| Compound | System | Theory | Remark | Result |
|---|---|---|---|---|
| a-HfO2 with an OH site density of 6.7 sites/nm² | reaction C7H18NO3Si* + H* → C7H19NO3Si at a full inhibitor layer of (3-aminopropyl)triethoxysilane (bound by APTES + H* → SiC7H18NO2* + C2H6O; 1.7 per nm²), 1.19 nm² supercell | transition-state theory on ωB97M-V//r²SCAN+rVV10 | r2SCAN+rVV10 missed its lab check on layers' densities and losses; one patch of a glass that a learned potential made; the loss may only thin the layer; the reference surface relaxed to a lower form | log10 of the net rate per site in s⁻¹ at 150 °C, for this reaction in the absence of competing ones -27.8; log10 of the net rate per site in s⁻¹ at 250 °C, for this reaction in the absence of competing ones -18.1; log10 of the net rate per site in s⁻¹ at 350 °C, for this reaction in the absence of competing ones -11.6; log10 of the net rate per site in s⁻¹ at 450 °C, for this reaction in the absence of competing ones -6.9 |
| clean (0001) surface of ruthenium | reaction [C2H5S]* + Ru(tmm)(CO)3 → [C2H5S]Ru(tmm)(CO)2* + CO (Ru(tmm)(CO)3 = tricarbonyl(trimethylenemethane)ruthenium) at a full inhibitor layer of diethyl sulfide (bound by Et2S → C2H5S* + C2H5*; 2.5 per nm²), surface cell area 1.57 nm², p = 10 Pa | transition-state theory on r²SCAN+rVV10 | not checked against measurements; an unconfirmed saddle; the product can fall back, so it assumes a further step that takes 1 s; the separated products may be too high; with estimated vibrations | log10 of the net rate per site in s⁻¹ at 150 °C, for this reaction in the absence of competing ones -7.9; log10 of the net rate per site in s⁻¹ at 250 °C, for this reaction in the absence of competing ones -9.1; log10 of the net rate per site in s⁻¹ at 350 °C, for this reaction in the absence of competing ones -8.9 |
| methylated amorphous SiO2 (a model of SiOCH), with 2.8 Si-CH3 and 1.4 OH per nm², carrying the product of O-H* + MoCp2H2 → O-MoH2(C5H5)* + CpH | reaction MoH2(C5H5)* + H2 → MoH3(C5H5)* + H* (with that H on an atom that held the fragment), 1.45 nm² cell, gas at 10 Pa | transition-state theory on optB88-vdW//r²SCAN+rVV10 | not checked against measurements; one patch of a glass that a learned potential made; the slab may have a lower form; with estimated vibrations | Arrhenius activation energy of the reaction from the adsorbed state at 250 °C 1.49 eV; log10 of the forward rate constant from the adsorbed state (s⁻¹) at 250 °C -1.0; log10 of the forward rate per site in s⁻¹ at 250 °C, ignoring the reverse reaction -10.3 |
| clean (110) surface of tungsten | triethylaluminium adsorbed on a full inhibitor layer of butanethiol (bound by BuSH → C4H9S* + ½ H2; 6.1 per nm²), 1.48 nm² supercell | optB88-vdW//r²SCAN+rVV10 | not checked against measurements | non-dissociative adsorption energy (negative if bound) -0.68 eV |
| clean TiN(100) surface | reaction C8H11O2Si* + H2 → C8H12O2Si + H* at a full inhibitor layer of trimethoxy(phenyl)silane (bound by SiPh(OMe)3 → SiC8H11O2* + CH3O*; 1.1 per nm²), surface cell area 1.78 nm², p = 10 Pa | transition-state theory on optB88-vdW//r²SCAN+rVV10 | r2SCAN+rVV10 missed its lab check on layers' densities and losses; its electronic state is in doubt; other bonds change too | Arrhenius activation energy of the reaction from the adsorbed state at 250 °C 2.21 eV; log10 of the forward rate constant from the adsorbed state (s⁻¹) at 250 °C -10.2; log10 of the backward rate constant (s⁻¹) at 250 °C 6.0; −kB d ln k_des/d(1/T) of the gaseous product at 250 °C 0.96 eV; log10 of the first-order rate constant for desorption of the gaseous product in s⁻¹ at 250 °C 11.4; log10 of the fraction of impinging molecules that react at 250 °C -24.3 |
| clean (111) surface of copper | reaction Ru(PhEt)(Et-chd) → Ru(PhEt)* + Et-chd* (Ru(PhEt)(Et-chd) = (1-ethyl-1,4-cyclohexadiene)(ethylbenzene)ruthenium) at a full inhibitor layer of aniline (bound by aniline → C6H6N* + ½ H2; 5.4 per nm²), less one molecule per cell,, surface cell area 1.48 nm², p = 10 Pa | transition-state theory on r²SCAN+rVV10 | not checked against measurements; a surface atom is drawn up, over an unknown barrier; from a constrained structure, not a true saddle; the inhibitors move aside, over an unknown barrier; with estimated vibrations | Arrhenius activation energy of the reaction from the adsorbed state at 250 °C 3.36 eV; log10 of the prefactor of the reaction from the adsorbed state in s⁻¹ at 250 °C 15.9; log10 of the forward rate constant from the adsorbed state (s⁻¹) at 250 °C -16.5; log10 of the fraction of impinging molecules that react at 250 °C -29.8 |